Computed values

HSE06+rVV10 on r2SCAN+rVV10 geometries run on Fe adatom on free-standing N-doped monovacancy graphene, with the 3 atoms around the C vacancy replaced by N (remark: not checked against measurements; leaving the opening costs more) finished: penetration barrier through the sheet from the landing site = 1.77 eV